Calculated properties

According to r²SCAN, interstitial W (W_i) in zincblende GeSi (F-43m) has a distance between W and its nearest neighbor Si in the 0 charge state of 2.41 Å.